Computed values

We ran TASK on r2SCAN geometries on wurtzite CdSe (P63mc) with Al on 6.25% of the Cd sites (1.1×10²¹ cm⁻³) (periodic array of neutral dopants, at the undoped r2SCAN+rVV10 lattice, no spin-orbit coupling) (remark: the same calculation in HSE06 missed its lab check) and found that its calculated doped-minus-undoped band gap difference using the host-like band edges is -0.120 eV. When the etch step (*Si)(*SiH)SiBr2 + Br2(g) → (*SiH)SiBr3 + *SiBr (Br2 breaking the Si-Si back bond; once the site has reacted with 1 HBr) on slab of Si(110) whose top-layer atoms are each capped with one H (1.25 nm² slab model) is calculated with r2SCAN+rVV10 (remark: the group breaks off before the etchant binds), the Si-Br bond length at the saddle point, shorter of two new bonds is 5.38 Å, the Si-Br bond length at the saddle point, longer of two new bonds is 5.85 Å, the scissile Br–Br bond length in the transition-state geometry is 2.33 Å and the scissile Si–Si bond length in the transition-state geometry is 4.29 Å. We ran r2SCAN with semicore states on an In atom (bonded to 6 O at 2.11 to 2.28 Å) in a-InZnO (In:Zn = 5:1) (pristine structure from quench run 6) (remark: such values missed their lab check, which had only other elements; a learned potential made the glass) and found that its quadrupole coupling constant C_Q of ¹¹⁵In is 206 MHz. We ran DFT-r2SCAN on interstitial P in OsAl (Pm-3m) (most stable site, P next to 2 Al and 4 Os, P taken from P2 gas) (remark: not checked against measurements) and found that its solution energy E_sol excluding zero-point energy is 2.74 eV and its ZPE-corrected solution energy is 2.81 eV. When Re_Al in luzonite Ga0.75Al0.25As (P-43m, cubic) (atomically ordered alloy) is calculated with DFT-r2SCAN, the r_min(Re–As), charge state q = -1 is 2.40 Å and the displacement of Re from the lattice site in charge state -1 is 0.11 Å. We ran DFT-r2SCAN on Si on Hf's site near the interface of HfO2/SiO2 on Si(001) (0.1 Å into the amorphous SiO2 from interface 3, the second interface of SiO2 with HfO2, at a site bonded to 7 O) (remark: one site in one model; shallow levels aren't counted; includes a wider rearrangement of the stack) and found that its equilibrium charge state for any Fermi level position in the Si gap is 0.00 e. We ran r2SCAN on HSE06 geometries on Ag_Si in zinc-blende Si0.5Ge0.5 (F-43m, cubic) (an ordered alloy, charge +1, spin 1, about Cs symmetry, nucleus: Si with 4 Ge at 2.40 Å, 5.97 Å from the atom with the most spin, mean of 4 alike) (remark: the isotropic part lacks core polarization) and found that its ²⁹Si isotropic hyperfine coupling constant is -5.06 MHz and its ²⁹Si anisotropic hyperfine parameter b (with A∥ = a + 2b) is -1.29 MHz. When the (C_B + C_B) complex in h-boron nitride (P63/mmc, hexagonal) (at the measured lattice, charge +1, C2v symmetry, atom: the other of the defect's two C, with 3 N as neighbours) is calculated with DFT-r2SCAN, the largest eigenvalue of the on-site force-constant matrix (all other atoms held fixed) is 60.5 eV/Å², the second-largest eigenvalue of the single-atom Hessian (all other atoms frozen) is 59.6 eV/Å² and the on-site force constant along the softest direction (all other atoms fixed) is 8.46 eV/Å². We ran PBEsol ΔSCF on r2SCAN+rVV10 geometries on a C atom (bonded to 2 C and F; one of 2 alike) of intact adsorbed hexafluorobutadiene on clean Ge(100)-p(2×2) with buckled dimers (areal coverage of 0.78 per square nanometer) (remark: not checked against measurements; less sure, as electrons probably drifted into a level that the hole pulls down) and found that its C 1s binding energy shift with respect to C bonded to 2 C and F in the free C4F6 molecule is -2.55 eV. When an O vacancy with added F near the Si4O5N2/Si(001) interface (4.7 angstroms inside the Si4O5N2 (amorphous) from interface 1) is calculated with DFT-HSE06 (remark: one site in one model; its depth differs with its charge; this method missed its lab check), the isotropic HFCC (29Si) of the atom with the largest spin population, charge state 0 is -1111.4 MHz. When a Ge vacancy near the SiO2/Si0.5Ge0.5(001) interface (Si0.5Ge0.5 strained to Si) (distance into Si0.5Ge0.5 from interface 1: 4.9 Å, first coordination shell of 2 Ge and 2 Si) is calculated with DFT-HSE06 (remark: one site in one model; this method missed its lab check), the isotropic HFCC (73Ge) of the atom with the largest spin population, charge state -1 is -218.0 MHz. When a Si vacancy near the interface of SiO2 on the polar faces of 4H-SiC (model 3) (interface 1: SiO2 on the (0001) Si-polar face of 4H-SiC, site 3.2 Å into the 4H-SiC, 4 C neighbours) is calculated with TASK (remark: one site in one model; the same calculation in HSE06 missed its lab check), the (-1/-2) charge transition level above the VBM of 4H-SiC is 1.56 eV and the (-2/-3) charge transition level above the VBM of 4H-SiC is 2.45 eV.